Simulation summary

compound	space group	case	method	remark	result
Gd4ScN5	R-3m	-	DFT (r2SCAN)	-	calculated density 8.48 g/cm3; E_hull (compound itself excluded from the hull) 51 meV/atom; cohesive energy (E_coh) 6.21 eV per atom; density of states at the Fermi energy 0.03 per eV per atom
hafnium	Pm-3n	-	DFT (PBE)	-	magnetic moment 0.0 μB per atom
Li2TcBr6	P312	-	r2SCAN+rVV10	-	calculated minimum direct band gap 1.55 eV
NdSmLu2O6	P2_1/m	-	DFT (PBE)	4f levels left out	calculated VBM–CBM gap 4.3 eV
BiTh3Se4Cl	Pm	-	HSEsol	-	formation energy per atom -1.8 eV per atom
Eu2CdPb	Fm-3m	-	DFT (r2SCAN)	-	magnetic moment 3.5 μB per atom
YTOS	I4/mmm	-	DFT (r2SCAN)	-	cell volume per atom 15 A^3/atom
CsCd4Bi3	P4/mmm	spin polarisation off	DFT (r2SCAN)	-	cell volume per atom 34 A^3/atom
La4Sb3	I-43d	-	DFT (r2SCAN)	-	shear modulus μ 28 GPa; Young modulus 71 GPa
K2Ta3I6Cl3	C2/m	-	rev-vdW-DF2	-	cell volume per atom 33 A^3/atom
LiCeMgHg	F-43m	-	DFT (r2SCAN)	-	highest magnetic moment on any atom 1.07 μB; magnetization 0.00 T; unsigned degree of spin polarisation at EF 0.0 %; energy of the lowest non-ferromagnetic order relative to the ferromagnetic state -51.5 meV per magnetic atom
MnFe3Al2	Cmmm	-	DFT (PBEsol)	-	calculated density 6.92 g/cm3; density of states at the Fermi energy 1.10 per eV per atom
Mn2VO4	C2/m	-	DFT (r2SCAN)	-	formation energy per atom -2.3 eV per atom
LiMnSi2O6	C2/c	-	DFT (r2SCAN)	-	highest magnetic moment on any atom 3.23 μB; magnetization 0.00 T; energy of the lowest non-ferromagnetic order relative to the ferromagnetic state -5.3 meV per magnetic atom
NaLiAgSb	F-43m	-	hybrid DFT (HSE06)	-	magnetic moment 0.0 μB per atom
NaNi2Se2	I4/mmm	-	DFT (r2SCAN)	-	calculated density 5.38 g/cm3; E_hull (compound itself excluded from the hull) 52 meV/atom; cohesive energy (E_coh) 3.63 eV per atom; density of states at the Fermi energy 0.46 per eV per atom
Ni2ZnGe	Fm-3m	-	DFT (PBE)	-	magnetic moment 0.0 μB per atom
WZn3	Pm-3m	-	DFT (r2SCAN)	-	calculated density 11.31 g/cm3; E_hull (compound itself excluded from the hull) 110 meV/atom; cohesive energy (E_coh) 2.99 eV per atom; density of states at the Fermi energy 0.20 per eV per atom
Li6SrON2	R-3m	-	DFT (r2SCAN)	-	cell volume per atom 10 A^3/atom
ReB	P-6m2	-	DFT (PBE)	-	bulk modulus B 348 GPa
Li2BaW2O8	P321	-	DFT (r2SCAN)	-	magnetic moment 0.0 μB per atom
Li3Ir3SnC	R3	-	DFT (r2SCAN)	-	magnetic moment 0.0 μB per atom
Sm2SbN	P4/nmm	-	the free ion's multiplets	-	effective magnetic moment of the free f ion at room temperature 1.6 μB
CeAgSi	P6_3mc	-	DFT (r2SCAN)	-	shear modulus μ 45 GPa; Young modulus 114 GPa
Mn7O8	Fm-3m	double counting: following, kelvin: 600	PBEsol+DMFT at 600 K	-	spectral weight on magnetic ions normalised to the total at the poorer edge of the DMFT energy gap, assigned 0 if there is no gap or a broad band sets it 2 %
FeRh2Zn	Fm-3m	-	DFT (r2SCAN)	-	highest magnetic moment on any atom 3.38 μB; magnetization 0.97 T; unsigned degree of spin polarisation at EF 18 %; energy of the lowest non-ferromagnetic order relative to the ferromagnetic state 203 meV per magnetic atom
BaMoO3	P2_1/m	-	r2SCAN+U	-	spin polarisation of the current along its most favourable direction 0.0 %; maximum altermagnetic spin splitting 0.00 eV; average AM spin splitting 0.000 eV; energy by which the lowest altermagnetic ordering is favored over its best non-AM competitor -23.1 meV per magnetic atom
HCl3O5	P1	-	r2SCAN+D4	-	formation energy per atom 0.0 eV per atom
MoNBr2	Ama2	-	r2SCAN+rVV10	-	spin polarisation of the current along its most favourable direction 0.0 %; maximum altermagnetic spin splitting 0.00 eV; average AM spin splitting 0.000 eV; energy by which the lowest altermagnetic ordering is favored over its best non-AM competitor -0.2 meV per magnetic atom
Li2BaSrH6	Fm-3m	-	derived from G0W0 with the Bethe-Salpeter equation (from r2SCAN)	-	calculated absolute deviation of the optical gap from 5.2 eV 1.26 eV
BaPd2Si2	I4/mmm	-	DFT (r2SCAN)	-	shear modulus μ 28 GPa; Young modulus 72 GPa
BeFeAlO4	Imma	-	r2SCAN+U	-	bulk modulus B 206 GPa